First-principles data

| formula | space group | functional | formation energy referenced to the R-3m phases of NiCu3 and NiAu3 [meV/atom] |
|---|---|---|---|
| NiCu2Au | P2/m | LDA | 22.63 |